Calculations on Hf3ZrCl8 (space group R3m) with BEEF-vdW yield an elastic stiffness coefficient c$_{33}$ of 30.60 GPa, an elastic stiffness coefficient c$_{44}$ of 4.41 GPa, a largest normal-mode wavenumber at the simulation cell's Brillouin-zone center of 315.6 cm^-1, a mixing enthalpy with respect to R3m ZrCl$_{2}$ and R3m HfCl$_{2}$ of -0.144 meV atom⁻¹ and a Voigt-Reuss-Hill Poisson ratio ν$_{VRH}$ of 0.258. Calculations on AlMgPt$_{6}$ (space group P4/mmm) with HSE06 yield a cell volume per atom of 15 A^3/atom.